## Au3Sb2 [Ibam], (010) surface, 22.7 Å film
PBEsol results
mean density of states in a window of roughly ±0.2 eV centred on E$_{F}$: 0.437 states/eV per atom

## tetragonal Ni$_{4}$La$_{2}$GeP$_{3}$ [P-4m2, #115], $\mathrm{Sb_{Ge}}$, site fraction 1/4
r²SCAN results
mean density of states in a window of roughly ±0.4 eV centred on E$_{F}$: 0.520 states/eV per atom

## tetragonal CuZr$_{2}$As$_{4}$ [P-4m2, #115], $\mathrm{P_{As}}$ (site 1 of 3), site fraction 1/16
r²SCAN results
mean density of states in a window of roughly ±0.4 eV centred on E$_{F}$: 0.233 states/eV per atom

## monoclinic Ni$_{2}$MnSc$_{2}$ [C2/m, #12], neutral $\mathrm{V_{Mn}}$, 30-site supercell
WC results
mean density of states in a window of roughly ±0.4 eV centred on E$_{F}$: 0.947 states/eV per atom
electron spin polarization in an energy window around E$_{F}$: -4.10 %
total magnetic moment per cell: 3.238 Bohr magnetons
maximum local spin moment: 3.223 Bohr magnetons